{"formula": "CeC2", "case": "(110)-oriented slab, thickness: approx. 10 Å", "xc": "GGA-PBEsol", "lattice constant a [Å]": 5.241, "lattice constant b [Å]": 6.252, "mean distance to the nearest neighbour [Å]": 1.700, "height between the outermost atoms [Å]": 7.930}